Calculated properties

[DFT-r2SCAN] GaAlAs₂ (space group P-4m2) in which S replaces 3.12% of the As atoms (6.8×10²⁰ cm⁻³), ordered alloy supercell, periodic charge-neutral doping, pristine r2SCAN lattice constants, SOC not included (remark: not checked against measurements; the sampled k-points may miss some valleys): Fermi level above the conduction band edge (undoped host with as many electrons in jellium) = 0.434 eV
[LAK on r2SCAN geometries] cubic diamond (Fd-3m) with 0.781% substitution of C by As (dopant density 1.4×10²¹ cm⁻³), periodic dopants in charge state q = 0, undoped lattice parameters from r2SCAN, w/o SOC (remark: not checked against measurements): Fermi level above the conduction band edge (undoped host with as many electrons in rigid bands) = 0.262 eV, density of states at the Fermi level (undoped host with as many electrons in rigid bands) = 8e+21 per eV per cm³